Calculations on a Sn-on-Pd substitution in Pd3Te8 (palladium telluride) (No. 148) (substitution level 1/9) with r2SCAN yield a substitution energy of 1.08 eV.
Calculations on Bi substituting for Zr in BaZrO3 (I4/mcm) (1 in 8) with r2SCAN yield a substitution energy of 8.80 eV.
With r²SCAN+rVV10, we obtain for an Au-on-Sb substitution (3-fold site) in Sb2AsS2 (No. 12) (substitution level 1/12) a substitution energy of 1.67 eV.
Calculations on a Sc-on-Zr substitution in Zr4RhCo intermetallic (No. 97) (substitution level 1/16) with r2SCAN yield a substitution energy of -0.02 eV.
With r2SCAN, we obtain for a C-on-P substitution (3-fold site) in WNiP (tungsten nickel phosphide) (No. 157) (substitution level 1/9) a substitution energy of 2.50 eV.
Calculations on a Sr-on-Ca substitution (next to 3 Ir and 10 Sn) in Ca2RuIrSn4 intermetallic (No. 38) (substitution level 1/8) with r2SCAN yield a substitution energy of 0.18 eV.
Calculations on a Cu-on-Ir substitution in Ti3Ir2Si3 (titanium iridium silicide) (No. 63) (substitution level 1/12) with HSE06 (remark: doubtful: it includes the strain energy of another functional's geometry) yield a substitution energy of 1.64 eV.
Calculations on Ti substituting for Co in Mn2CoGa (F-43m) (1 in 8) with MACE-MPA-0 (machine-learned potential) yield a substitution energy of 0.12 eV.